HSE06 run on NaTbS2 [R-3m] finished: maximum local spin moment = 5.899 Bohr magnetons